Within SCAN, AgCuAl [I4mm] is found to have an electronic DOS in a window of about ±0.4 eV centered on the Fermi energy of 0.228 states/eV per atom. ZrMoN2 [P-6m2] was studied in PET-MAD-S 1.6 (machine-learned potential), where its isotropic shear modulus μ (Hill approximation) equals 145.2 GPa, its Hill Young's modulus E_H equals 364.1 GPa, its C11 equals 439.3 GPa, its C12 equals 180.4 GPa, its C13 equals 121.0 GPa and its C33 equals 499.9 GPa. NbReP2 [No. 25] was studied in DFT-PBEsol, where its calculated energy band gap equals 0.0 eV. ordered Hf0.5Zr0.5H2 [No. 166] was studied in AM05 (remark: doubtful: it includes the strain energy of another functional's geometry), where its formation enthalpy equals -0.6 eV/atom.